Calculated properties

When an atomically thin sheet of MnC2O6 [No. 148] (1 layer) is calculated with rVV10, the theoretical band gap is 1.56 eV.
When a (11-20) slab of magnesium cadmium zinc telluride MgCdZn2Te4 [No. 156] (6.6 Å film) is calculated with vdW-DF2, the theoretical band gap is 1.85 eV.
We ran SOGGA on the (100) surface of ScRhCuSi2 [I-4m2] (3.8 Å film) and found that its theoretical band gap is 0.00 eV.
When a (0 1 0) slab of intermetallic V5Co [No. 65] (12.2 Å film) is calculated with r²SCAN, the theoretical band gap is 0.00 eV.
We ran HSE12 on a (1 0 0) slab of intermetallic Fe2Pd8Ag [No. 12] (19.8 Å film) and found that its theoretical band gap is 0.00 eV.
We ran HISS on a (1 1 0) slab of ruthenium palladium silicide Ru4PdSi5 [No. 123] (4.1 Å film) and found that its theoretical band gap is 0.00 eV.
When the potassium aluminum sulfide KAlS2 [No. 15] is calculated with HSE, the theoretical band gap is 4.52 eV.
When the magnesium mercury zinc sulfide MgHg2ZnS4 [No. 160] is calculated with r2SCAN+D3(BJ)+SOC, the theoretical band gap is 0.94 eV.
When the (10-10) surface of ZrNiGa [P-62m] (11.8 Å film) is calculated with GGA-PBEsol, the theoretical band gap is 0.00 eV.
We ran HISS on an atomically thin sheet of SrPb2O2Cl2 [No. 12] (2 layers) and found that its theoretical band gap is 4.09 eV.
We ran rMS-RPBEl on a (0 0 1) slab of PdTeI [No. 131] (8.4 Å film) and found that its theoretical band gap is 0.00 eV.
We ran HSE on intermetallic LuZnSn2 [No. 129] and found that its theoretical band gap is 0.00 eV.